HfTaN₂(112̄0) surface (P6̄m2), 6.0 Å thin film | PBEsol | average distance from each atom to its closest neighbor 2.083 Å | film thickness measured between the outermost atomic centers 4.483 Å | shortest nearest-neighbor distance 1.997 Å
titanium (Fm3̄m), neutral single vacancy (V(Ti)), 27-site supercell, all Δμ = 0 relative to the elemental phases | r2SCAN | formation enthalpy 2.20 eV [experiment: Ti (P63/mmc): vacancy formation energy 1.27 eV]
HfSn₃S₈ (P1), neutral Sn vacancy (V(Sn)) (site 2 of 3), 24-site supercell | PBE+D3(BJ) (remark: doubtful) | total spin moment m_s of the cell 0.103 μ_B | highest spin magnetic moment among all atomic sites 0.022 μ_B
HfSnO₄(101) surface (I4₁/amd), 9.7 Å thin film | PBE0@PBE | calculated bandgap energy 4.37 eV